Computed values

monoclinic Ag₂In₅Sn (No. 8)
functional: DFT-PBEsol
lowest zone-center optical phonon frequency (negative if imaginary): 14.26 cm⁻¹

BaRhIrSn2 (I-4m2)
functional: PET-OMat-S (machine-learned potential)
lowest zone-center optical phonon frequency (negative if imaginary): 68.00 cm⁻¹

hexagonal ordered Ti₂Ga₀.₅Al₀.₅N (No. 187)
functional: DFT-PBEsol
lowest zone-center optical phonon frequency (negative if imaginary): 105.4 cm⁻¹

Pd7Ag6 (R-3m)
functional: PET-MAD-S 1.6 (machine-learned potential)
lowest zone-center optical phonon frequency (negative if imaginary): 32.11 cm⁻¹